Calculated properties

At the PBEsol level, the band of the antisymmetric C-H stretch of CH3 bonded to N (2 modes per cell) at the reacting site after the step O-HfCl3* + Me2NNH2 → O-HfCl2(NHNMe2)* + HCl (earlier: HfCl4 binds at O-H and loses Cl as HCl) on α-cristobalite SiO2(101) with 4.9 single silanols per nm² (1.6 nm² cell) (remark: the product may have lower forms) shows an average length of the stretching bonds of 1.100 angstrom.
According to rev-vdW-DF2, the band of the antisymmetric C-H stretch of CH3 bonded to N (the lower in wavenumber of 2 such; 9 modes per cell) at the reacting site after the step O-H* + Hf(NMe2)4 → O-Hf(NMe2)3* + HNMe2 on β-Si3N4(0001) with surface densities of 6.0 nm⁻² for OH and 6.0 nm⁻² for NH (1.5 nm² surface cell) (remark: the product may have lower forms) has an average length of the stretching bonds of 1.108 angstrom.